Calculated properties

A sheet of BiSbTe3 was studied in DFT-PBEsol (remark: without LO-TO splitting), where its ω<sub>max</sub>(Γ) equals 170 cm^-1.